Li2MgIn (No. 225) by PBEsol, quasi-harmonic to first order → αL (directional mean, 300 K, PBEsol) 34.3 ppm/K, GGA-PBEsol mean Grüneisen coefficient at room temperature 1.56, thermal pressure coefficient αK_T at room temperature (PBEsol) 3.16 MPa/K
HoPd2Ge2 (No. 129) by PBEsol, quasi-harmonic to first order → αL (directional mean, 300 K, PBEsol) 13.0 ppm/K, linear thermal expansivity α averaged from 300 K to 1000 K using the PBEsol functional 13.5 ppm/K, GGA-PBEsol mean Grüneisen coefficient at room temperature 2.18, thermal pressure coefficient αK_T at room temperature (PBEsol) 4.92 MPa/K
YZn2Al6P8 (No. 156) by PBEsol, quasi-harmonic to first order → αL (directional mean, 300 K, PBEsol) 4.7 ppm/K, linear thermal expansivity α averaged from 300 K to 1000 K using the PBEsol functional 5.7 ppm/K, GGA-PBEsol mean Grüneisen coefficient at room temperature 0.68, thermal pressure coefficient αK_T at room temperature (PBEsol) 1.21 MPa/K
NbNiB2 (Pnma) by PBEsol, quasi-harmonic to first order → αL (directional mean, 300 K, PBEsol) 6.2 ppm/K, linear thermal expansivity α averaged from 300 K to 1000 K using the PBEsol functional 7.8 ppm/K, GGA-PBEsol mean Grüneisen coefficient at room temperature 1.65, thermal pressure coefficient αK_T at room temperature (PBEsol) 5.28 MPa/K
HgInSbTe (No. 160) by PBEsol, quasi-harmonic to first order → αL (directional mean, 300 K, PBEsol) 5.7 ppm/K, linear thermal expansivity α averaged from 300 K to 1000 K using the PBEsol functional 6.0 ppm/K, GGA-PBEsol mean Grüneisen coefficient at room temperature 0.60, thermal pressure coefficient αK_T at room temperature (PBEsol) 0.70 MPa/K
TmHg (Pm-3m) by PBEsol, quasi-harmonic to first order → αL (directional mean, 300 K, PBEsol) 12.8 ppm/K, linear thermal expansivity α averaged from 300 K to 1000 K using the PBEsol functional 12.7 ppm/K, GGA-PBEsol mean Grüneisen coefficient at room temperature 1.70
Ca3ErGa2 (No. 26) by PBEsol, quasi-harmonic to first order → αL (directional mean, 300 K, PBEsol) 16.2 ppm/K, linear thermal expansivity α averaged from 300 K to 1000 K using the PBEsol functional 16.8 ppm/K, GGA-PBEsol mean Grüneisen coefficient at room temperature 1.04, thermal pressure coefficient αK_T at room temperature (PBEsol) 1.58 MPa/K
YPt4Ge12 (No. 204) by PBEsol, quasi-harmonic to first order → αL (directional mean, 300 K, PBEsol) 12.4 ppm/K, linear thermal expansivity α averaged from 300 K to 1000 K using the PBEsol functional 12.9 ppm/K, GGA-PBEsol mean Grüneisen coefficient at room temperature 2.05, thermal pressure coefficient αK_T at room temperature (PBEsol) 4.38 MPa/K
NaHoIn6 (No. 225) by PBEsol, quasi-harmonic to first order → αL (directional mean, 300 K, PBEsol) 22.6 ppm/K, GGA-PBEsol mean Grüneisen coefficient at room temperature 1.92, thermal pressure coefficient αK_T at room temperature (PBEsol) 3.27 MPa/K
NbOs3 (No. 194) by PBEsol, quasi-harmonic to first order → αL (directional mean, 300 K, PBEsol) 6.8 ppm/K, linear thermal expansivity α averaged from 300 K to 1000 K using the PBEsol functional 7.2 ppm/K, GGA-PBEsol mean Grüneisen coefficient at room temperature 2.55
lanthanum hexaboride (No. 221) by PBEsol, quasi-harmonic to first order → αL (directional mean, 300 K, PBEsol) 5.3 ppm/K, linear thermal expansivity α averaged from 300 K to 1000 K using the PBEsol functional 7.4 ppm/K, GGA-PBEsol mean Grüneisen coefficient at room temperature 1.24 [measured: linear thermal expansion coefficient = 6.4 10⁻⁶/K (cubic, ceramic)]
HfTi4Ta (No. 191) by PBEsol, quasi-harmonic to first order → αL (directional mean, 300 K, PBEsol) 7.6 ppm/K, linear thermal expansivity α averaged from 300 K to 1000 K using the PBEsol functional 8.1 ppm/K, GGA-PBEsol mean Grüneisen coefficient at room temperature 1.30
ZrRuSb (F-43m) by PBEsol, quasi-harmonic to first order → αL (directional mean, 300 K, PBEsol) 7.9 ppm/K, linear thermal expansivity α averaged from 300 K to 1000 K using the PBEsol functional 8.3 ppm/K, GGA-PBEsol mean Grüneisen coefficient at room temperature 1.77
La4PdTl12 (No. 229) by PBEsol, quasi-harmonic to first order → αL (directional mean, 300 K, PBEsol) 19.1 ppm/K, GGA-PBEsol mean Grüneisen coefficient at room temperature 2.13, thermal pressure coefficient αK_T at room temperature (PBEsol) 3.30 MPa/K
LaMo2Si2B (P4/mmm) by PBEsol, quasi-harmonic to first order → αL (directional mean, 300 K, PBEsol) 6.5 ppm/K, linear thermal expansivity α averaged from 300 K to 1000 K using the PBEsol functional 7.3 ppm/K, GGA-PBEsol mean Grüneisen coefficient at room temperature 1.40, thermal pressure coefficient αK_T at room temperature (PBEsol) 3.00 MPa/K
Ni3H4 (Pm-3m) by PBEsol, quasi-harmonic to first order → αL (directional mean, 300 K, PBEsol) 10.5 ppm/K, linear thermal expansivity α averaged from 300 K to 1000 K using the PBEsol functional 15.8 ppm/K, GGA-PBEsol mean Grüneisen coefficient at room temperature 1.50, thermal pressure coefficient αK_T at room temperature (PBEsol) 5.51 MPa/K